Computed values

At the DFT (LDA) level, rhombohedral GeC(11-20) surface (space group #166) (film thickness 9.8 Å) (remark: doubtful: it includes the strain energy of another functional's geometry) shows a surface energy of 1.88 J/m^2.
According to SevenNet-0 (machine-learned potential), the (001) surface of Co2GeSi (space group P21) (13.5 Å film) has a surface energy of 1.38 J/m^2.
At the DFT (LDA) level, orthorhombic CdHgZnTe3(010) surface (space group #44) (film thickness 6.9 Å) (remark: doubtful: it includes the strain energy of another functional's geometry) shows a surface energy of 0.34 J/m^2.
At the SevenNet-0+D3(BJ) (machine-learned potential) level, rock-salt CsF(110) surface (film thickness 6.3 Å) shows a surface energy of 0.41 J/m^2.
According to PET-MAD-S 1.6 (machine-learned potential), rock-salt HfC(001) surface (space group #225) (film thickness 9.2 Å) has a surface energy of 1.83 J/m^2. In the lab, HfC (phase not stated) shows a mean surface energy of 1.825 J/m² (1773 K, multiphase equilibrium).
At the PET-OMat-S+D3(BJ) (machine-learned potential) level, tetragonal Ga3AsSb2(100) surface (space group #119) (film thickness 4.2 Å) shows a surface energy of 0.60 J/m^2.
According to revPBE, CsCl-type LiAg(110) surface (film thickness 6.7 Å) has a surface energy of 0.64 J/m^2.
At the DFT-PBE level, monoclinic Cu5Al(001) surface (space group #10) (film thickness 12.6 Å) shows a surface energy of 1.36 J/m^2.
According to MACE-MPA-0 (machine-learned potential), rock-salt NaCl(110) surface (film thickness 9.9 Å) has a surface energy of 0.36 J/m^2. In experiments on NaCl (Fm-3m), the surface energy is 0.3 J/m² (in air, splitting).
At the PET-OMat-S (machine-learned potential) level, the (11-20) surface of CdZnS2 (space group R3m) (3.9 Å film) shows a surface energy of 0.26 J/m^2.
At the DFT-PBEsol level, the (11-20) surface of NbGaC2 (space group P-3m1) (5.3 Å film) shows a surface energy of 1.88 J/m^2.
At the PET-OMat-S (machine-learned potential) level, the (100) surface of GaAl (space group Aem2) (4.6 Å film) shows a surface energy of 0.62 J/m^2.